Computed values

crystal & space group & case & theory & ionization energy [eV] \\
\hline
tavorite iron(III) sulfate fluoride(10-1) surface & #15 & O termination above FeSO$_2$F, from the bulk band edges & hybrid DFT (HSE06) & 9.85 \\
BaCr10S16 & P-1 & (010) surface, ending in 2 S over BaCr2, from the bulk band edges & DFT (r2SCAN) & 6.16 \\